Ru₅V₄W (P4/mmm) was studied in r²SCAN, where its Re ε_r at 633 nm wavelength equals 7.7 and its imaginary part of the relative permittivity at 633 nm equals 34.
YRhGa (Pnma) was studied in r²SCAN, where its Re ε_r at 633 nm wavelength equals -0.73 and its imaginary part of the relative permittivity at 633 nm equals 17.